Simulation summary

We ran HSE06 hybrid DFT on the (11-20) face of rhombohedral Ni3Co (R-3m) (d_slab = 3.7 Å) and found that its net magnetic moment μ is 1.17 Bohr magnetons per atom.
We ran optB88-vdW on the (110) face of cubic InAgAuCa (F-43m) (d_slab = 7.3 Å) and found that its workfunction is 3.82 eV.